Computed values

At the PBEsol level, Ga3 Mg2 Ru1 (R-3m) ((0001) biaxial strain, ε = -1%) (remark: without LO-TO splitting) shows a top optical phonon of 324 cm⁻¹. At the MACE-MPA-0 (machine-learned potential) level, Cr1 Nb1 O6 Sr2 (C2/m) (P = 4 GPa) (remark: not the ground state) shows a lowest optical phonon at the zone centre (negative if imaginary) of 45.69 cm⁻¹. At the HSE06 level, Al1 H6 Ti1 (R-3) (with the lattice vectors of CrAlH6) (remark: doubtful: the run may have ended in a false, metastable or unconverged electronic or spin state; without LO-TO splitting) shows a top optical phonon of 1999 cm⁻¹. At the PET-OMAD-S (machine-learned potential) level, BaCaPdGa (R3m) shows a bulk modulus of 28 GPa.